Calculated properties

Q: What does HSE03 give for BaZrF6 (Cmme)?
A: The calculated band gap E_g is 8.52 eV.

Q: What does DD-RSH-CAM give for neutral Cu at an interstitial site in Ca₂RbCl₅ (Immm) (supercell size: 32 atoms)?
A: The calculated widest gap in the density of states around E_F is 4.932 eV, the calculated E_LUMO − E_HOMO is 2.019 eV, the total magnetization of the cell is 1 μB and the largest on-site spin moment is 0.089 μB.